First-principles data

4H-SiC, zinc incorporated on the silicon sublattice, 4H crystal, hexagonal (h) silicon lattice site, Q = +1, electron spin 3/2, roughly C3v defect geometry / PBEsol on HSE06 geometries / N↑ − N↓ summed over all C atoms: 2.57 electrons / N↑ − N↓ summed over all Si atoms: 0.24 electrons / N↑ − N↓ summed over all Zn atoms: 0.19 electrons